Simulation summary

| crystal | space group | method | abs(CQ) for In [MHz] | highest In NQR frequency [MHz] |
|---|---|---|---|---|
| SrCa4InAl5 | P-6m2 | r2SCAN | 102 | 16.9 |